First-principles data

amorphous SiO2 with 4.1 OH per nm², reaction O-H* + HfCp(NMe2)3 → O-Hf(C5H5)(NMe2)2* + HNMe2 (HfCp(NMe2)3 = (cyclopentadienyl)tris(dimethylamido)hafnium), 1.45 nm² cell, gas at 10 Pa by transition-state theory on ωB97M-V//r²SCAN+rVV10 (remark: r2SCAN+rVV10 missed its lab check on sticking probabilities; one patch of a glass that a learned potential made; the slab has a lower form) -> log10 of the net rate per site in s⁻¹ at 150 °C, for this reaction in the absence of competing ones 4.1, log10 of the net rate per site in s⁻¹ at 250 °C, for this reaction in the absence of competing ones 4.1, log10 of the net rate per site in s⁻¹ at 350 °C, for this reaction in the absence of competing ones 4.0, log10 of the net rate per site in s⁻¹ at 450 °C, for this reaction in the absence of competing ones 4.0